amorphous phase of La<sub>2</sub>Si<sub>2</sub>O<sub>7</sub>, reaction Si-O + H2O → Si-OH + H-O of one molecule with one Si-O bond, at one 1.6 Å bond picked as typical, with the attacked Si bonded to 4 O, and the leaving O to 1 Si and 2 La at angles of 124° and 134° to the bond, at the transition state by r²SCAN+rVV10 (remark: a learned potential made the glass; other bonds change too; the highest of 3 saddles; a higher saddle may lie on the way) -> distance of the departing oxygen atom from the attacked silicon atom 2.44 Å, internuclear distance r between the attacked silicon and the oxygen of the attacking molecule 1.67 Å, O–H distance (O from the molecule, H the transferred atom) 2.35 Å, leaving O–transferred H separation 0.98 Å